DFT results

optB88-vdW//rev-vdW-DF2 run on Br–Si bond scission of SiBr* to Br* + Si* over Mo(110) (remark: not checked against measurements) finished: ΔE_rxn (species adsorbed separately) = -1.01 eV
r2SCAN run on gallium oxide [C2/m, No. 12], β-Ga2O3 structure, b < c < a, β = 104°, uniaxial strain perpendicular to (001), in-plane lattice parameters fixed (remark: past the first instability in r2SCAN) finished: elastic strain energy per atom under a tensile strain of 10.5% = 110.5 meV atom⁻¹, elastic strain energy per atom under a tensile strain of 11.2% = 125.2 meV atom⁻¹, elastic strain energy per atom under a tensile strain of 11.6% = 132.5 meV atom⁻¹, elastic strain energy per atom under a tensile strain of 12% = 139.2 meV atom⁻¹
r2SCAN run on NiAl [Pm-3m], cleavage on the (111) plane, cut between atomic planes 0.83 Å apart, with Ni outermost on one side and Al on the other finished: areal density of broken bonds = 84.7 per nm², longitudinal stiffness coefficient C_nnnn along the plane normal n = 355 GPa
RPBE + dilute-defect thermodynamics with r2SCAN vibrations run on OsAl [Pm-3m, No. 221], Os antisite on the Al site (remark: not checked against measurements; uses lower magnetic states in which it wasn't relaxed) finished: log10 of the equilibrium defect concentration per lattice site at 400 °C in the stoichiometric crystal = -6.6, base-10 logarithm of the equilibrium number of defects per lattice site at 400 °C in off-stoichiometric material with 0.2 at.% excess aluminum = -10.6, base-10 logarithm of the equilibrium number of defects per lattice site at 400 °C in off-stoichiometric material with 0.2 at.% excess osmium = -2.7
PBEsol + Landauer transport run on Mn substituting for Al at the Σ3 (111)[1-10] symmetric tilt grain boundary in CsCl-type RuAl, GB solute coverage = 3.24 atoms nm⁻² (remark: the same calculation in r2SCAN missed its lab check on pure metals' clean boundaries; the solute hardly binds there; the solute's site lies off the boundary plane; what a magnetic solute adds depends strongly on the functional; may not be converged) finished: spin-up RA product = 3.48 fΩ m², spin-down areal resistance = 3.07 fΩ m²
rev-vdW-DF2 run on reaction N2H4* → 2 NH2* on Ru(0001) precovered with 1.3 PhEt per nm², 1.59 nm² cell, PhEt: ethylbenzene finished: length of the breaking N-N bond at the TS = 1.84 angstrom, ν‡ (magnitude of the imaginary frequency, fixed slab) = 430 cm-1, total net Bader charge of the adsorbed species in the TS geometry = -0.13 e, ΔZPE‡ (forward) = -0.09 eV
harmonic transition-state theory on rev-vdW-DF2 run on dissociation of adsorbed SiF2 into SiF* and F* on Si-terminated Mo3Si(110) (remark: this method missed its lab check on barriers) finished: log10(k1/s⁻¹), forward step, T = 200 °C = 6.0, log10(k1/s⁻¹), forward step, T = 300 °C = 7.0, log10(k1/s⁻¹), forward step, T = 400 °C = 7.8, common logarithm of the rate constant of the back reaction in s⁻¹ per site, at 300 °C and unit coverages = 8.4, log₁₀ of the surface reaction probability per collision from the gas phase at 300 °C = 0.0
LDA on r2SCAN geometries run on silicon carbide [P6_3mc, No. 186], single Shockley stacking fault (1,3) on (0001), 4H polytype, Zhdanov symbol read in the direction of the Si-terminated face finished: potential energy offset for electrons across the fault, cation-face side minus anion-face side = -0.001 eV
r2SCAN run on monoclinic HfO2(010) between TiN(001) electrodes, N atom (bonded to 5 Ti at 2.04 to 2.18 Å and 1 Hf at 2.68 Å; in the electrode's outer plane) in a stack (remark: one small model of the interface; the stack has a lower, rebuilt form) finished: Bader partial charge q of nitrogen (ground state) = -1.77 e
PBEsol run on a 2-atom Cu cluster on bare β-Mo2N(001), lowest flat-lying form finished: shortest Cu-Cu bond length in the cluster = 2.38 angstrom, d_min to surface N = 1.98 angstrom, Bader net charge on the supported cluster (positive = electron-deficient) = -0.25 e, Hirshfeld-partitioned net spin moment on the supported cluster = 0.0 Bohr magnetons, cluster adhesion energy referenced to the unrelaxed gas-phase cluster in its supported shape (positive means bound) = 4.43 eV
transition-state theory on HSE06-D3(BJ)//r2SCAN+rVV10 run on amorphous Si3N4 with 4.3 NH2 and 4.3 NH per nm², reaction [C2F3O2]* + MoCl5 → Cl* + [C2F3O2]MoCl4 at a full inhibitor layer of CF3COOH (bound by CF3COOH + NH2* → C2O2F3* + NH3; 3.4 per nm²), less one molecule per cell,, 1.16 nm² cell, gas at 10 Pa (remark: not checked against measurements; its edge-sharing tetrahedra may be unusually reactive; one patch of a glass that a learned potential made; the slab has a lower form; with estimated vibrations) finished: log10(r_net / s⁻¹) per site at 250 °C, competing reactions neglected = -15.7, log10(r_net / s⁻¹) per site at 400 °C, competing reactions neglected = -12.5, log10(r_net / s⁻¹) per site at 550 °C, competing reactions neglected = -10.3
ωB97X-D3(BJ) run on gaseous AsF2Br, name: bromodifluoroarsine finished: net Hirshfeld charge on the As atom = 0.48 e, Hirshfeld charge on each F atom = -0.19 e, net Hirshfeld charge on the Br atom = -0.10 e
r2SCAN on HSE06 geometries run on sinoite (disilicon dinitride oxide), vacancy–H complex (V_N–H_i), charge +1, spin 1/2, about C1 symmetry, nucleus: O with 2 Si at 1.60 to 1.66 Å, 1.6 Å from the atom with the most spin (remark: this charge is never the stable one) finished: nuclear quadrupole coupling constant of ¹⁷O = -5.29 MHz, ∫(ρ↑ − ρ↓) dV over the atom's Voronoi cell = 0.035 electrons
r2SCAN-D4//ωB97X-D3(BJ) run on gas-phase dissociative electron attachment e⁻ + Ru(allyl)I(CO) → RuI(CO)⁻ + allyl (remark: not checked against measurements) finished: thermodynamic threshold (T = 0 K) = 0.64 eV
optB88-vdW//rev-vdW-DF2 run on surface reaction SiH2N(CH3)2* → N(CH3)2* + SiH2* on the Si termination of HfSi(210) indexed with b < c < a (remark: not checked against measurements) finished: ΔE_rxn (species adsorbed separately) = 0.37 eV
HSE06-D3(BJ)//r2SCAN+rVV10 run on Cl-passivated Si(001)-(2×1), neutral As atom on Si's site, 2.36 nm² supercell (remark: r2SCAN+rVV10 missed its lab check; its electronic state is in doubt) finished: ΔE_seg (L9 → L6), <0 favourable = 0.02 eV, segregation energy from the ninth atomic layer to the top atomic layer, with that site's Cl gone to the gas as ½ Cl2 (negative if favourable) = 0.78 eV
PBEsol on HSE06 geometries run on low quartz (silica), F–vacancy complex (F_O–V_Si), charge -2, spin 1/2, about C1 symmetry, nucleus: O with 1 Si at 1.58 Å, 2.29 Å from the atom with the most spin (remark: HSE06, which gave the structure, may spread the hole too far) finished: isotropic hyperfine interaction with the oxygen-17 nucleus = -104 MHz, uniaxial hyperfine constant b of the oxygen-17 nucleus (A∥ = a + 2b) = -53.5 MHz, nuclear quadrupole coupling constant of ¹⁷O = -6.20 MHz, ∫(ρ↑ − ρ↓) dV over the atom's Voronoi cell = 0.363 electrons
HSE06 run on wurtzite GaN with Mg on 8.33% of the cation sites and Ta on 4.17% of the cation sites, stress-free, one quasi-random Ga42Mg4Ta2N48 cell (remark: not checked against measurements) finished: piezoelectric coupling coefficient kt^2 = 2.4 %
r2SCAN-D4//ωB97X-D3(BJ) run on entrance-channel complex of the gas-phase Al(CH3)2Cl + AlH(CH3)2 → AlH(CH3)Cl + Al(CH3)3 exchange reaction, singlet state (remark: not checked against measurements) finished: enthalpy minus the summed enthalpies of the isolated reactants, all at 298 K = -143.0 kJ mol⁻¹
LAK on r2SCAN geometries run on amorphous In-Ga-Zn-O (In:Ga:Zn = 4:2:3), O atom (bonded to 2 In and 1 Zn; 3.42 Å from the defect) at interstitial H (charge -1; as H on metal; nearest metals In at 1.8 Å, In at 2.2 Å, Zn at 2.4 Å, In at 2.5 Å and In at 3.1 Å) (remark: such values missed their lab check; a learned potential made the glass; usually not the lowest form at this charge) finished: ¹⁷O NMR quadrupolar coupling parameter C_Q = 4.48 MHz
scalar-relativistic LDA run on pair of neutral Os and Bi atoms in vacuum, lowest-energy electronic solution found, vs. two non-interacting atoms (remark: not checked against measurements; lacks spin-orbit coupling, which matters here) finished: interaction energy ΔE_int at 2 Å = -0.942 eV, interaction energy ΔE_int at 2.2 Å = -3.624 eV, interaction energy ΔE_int at 2.4 Å = -4.101 eV
RPBE on r2SCAN geometries run on NbC [Fm-3m], coherent twin boundary through the cations on (111) (remark: not checked against measurements) finished: fault energy per unit area = 183 mJ/m²
LDA run on TiO2/SiO2 superlattice (rutile phase, (001) stacking), repeated bilayer of 7 and 1 cation planes, free of stress, C2/m structure, ideal rutile basis ordered so that a ≤ b, constant-strain monodomain values at 0 K (remark: the same calculation in r2SCAN+rVV10 missed its lab check; undoped rutile TiO2 comes out much too soft) finished: mean static relative permittivity = 112, total (electronic + ionic) out-of-plane dielectric constant = 134, static dielectric constant along a = 101, b-axis static k value = 101, static permittivity parallel to the c axis = 134
r2SCAN on r2SCAN+rVV10 geometries run on Si(100)-(2×1), with one OH and one H on each dimer, and every OH on the same side of the row, surface Si atom (bonded to H and 3 Si; 1.5 Å below the surface's top heavy atom; one of 4 alike) finished: ground-state partial charge on Si from Bader analysis = 0.65 e, Bader charge on core-ionised Si, counting the hole's positive charge = -0.72 e
r2SCAN + Boltzmann transport with a constant mean free path run on molybdenum borocarbide [Cmcm, No. 63], at the r2SCAN equilibrium geometry, lattice constants ordered c < a < b (remark: not checked against measurements; the lattice has imaginary phonons at 295 K in one or more functionals) finished: [ρ(B) − ρ(0)]/ρ(0) (orbital, B ⊥ J, mean of three axes, Bλ = 100 T nm) = 2.0 %, [ρ(B) − ρ(0)]/ρ(0) (orbital, B ⊥ J, mean of three axes, Bλ = 1000 T nm) = 48 %, longitudinal orbital MR (three-axis average, field × mean free path = 100 T nm) = 0.94 %, longitudinal orbital MR (three-axis average, field × mean free path = 1000 T nm) = 14 %
ωB97M-V//ωB97X-D3(BJ) run on gaseous GeCpCl2, name: dichloro(cyclopentadienyl)germanium (remark: not checked against measurements) finished: adiabatic EA (anion rearranges during geometry optimization) = 3.50 eV
rev-vdW-DF2 run on the reaction SiH3OC(CF3)(CHC(CF3)(O))* → SiH2OC(CF3)(CHC(CF3)(O))* + H* on Ir(111) (remark: not checked against measurements; a pose with a barely broken bond is lower) finished: ΔE_rxn (species adsorbed separately) = -3.15 eV
r2SCAN run on amorphous In-Ga-Zn oxide (In:Ga:Zn = 5:1:6), Zn atom (bonded to 6 O; to 5 O without the defect; 4.00 Å from the defect) at an O vacancy (charge +2; the missing O was bonded to 2 In and 2 Zn; nearest metals Zn at 1.9 Å, In at 2.2 Å, In at 2.3 Å, Zn at 2.6 Å and Ga at 3.2 Å) (remark: not checked against measurements; a learned potential made the glass; without the cell's charged background, about 0.2 eV higher per unit of positive charge; with the core hole its sign may differ) finished: initial-state Zn 1s core-level shift (CLS) from the mean Zn binding energy in the defect-free film = -0.29 eV, Zn 1s binding energy shift in the initial-state approximation, relative to the same atom without the defect = -0.10 eV
PBEsol run on polar orthorhombic (Pca21) HfO2 with V on 3.12% of the cation sites and N on 1.56% of the anion sites, stress-free, one quasi-random Hf31VO63N cell, single domain, axis 1 the long one and 3 along the polarization as counted from fluorite (remark: not checked against measurements) finished: piezoelectric stress coefficient e33 = -1.72 C/m², piezoelectric stress coefficient e31 = -2.47 C/m², piezoelectric stress coefficient e32 = -1.94 C/m², piezoelectric stress coefficient e15 = -0.48 C/m², piezoelectric stress coefficient e24 = 0.56 C/m²
r2SCAN run on Ga-substituted SiGe (F-43m, 3.7% Ga occupancy on the Si site, 8.7×10²⁰ cm⁻³), ordered alloy, periodically repeated neutral dopants, lattice constants fixed at the undoped r2SCAN values, no SOC (remark: not checked against measurements) finished: EV − EF = 0.327 eV, height of the conduction-band minimum (CBM) above the Fermi energy = 1.021 eV
rev-vdW-DF2 run on SiI3N(CH3)2 adsorbate on the Si termination of TiSi(210) (axis convention b < c < a) (remark: this method missed its lab check on binding energies) finished: Gibbs free energy change on adsorption (harmonic) at 200 °C and 10 Pa = 0.09 eV, Gibbs free energy change on adsorption (harmonic) at 300 °C and 10 Pa = 0.38 eV, Gibbs free energy change on adsorption (harmonic) at 400 °C and 10 Pa = 0.67 eV
r2SCAN+rVV10 run on bare copper(110), full inhibitor layer of (dimethylamino)trimethylsilane (bound by SiMe3(NMe2) → SiC5H14N* + ½ H2), surface cell area 1.08 nm², 1.9 molecules nm⁻² finished: diameter of the largest hole left once the weakest-bound molecule is removed = 6.5 angstrom, θ_vdW = 0.78, diameter of the largest pinhole in the layer = 2.9 angstrom, mean height of the topmost atoms of the molecules above the surface = 5.2 angstrom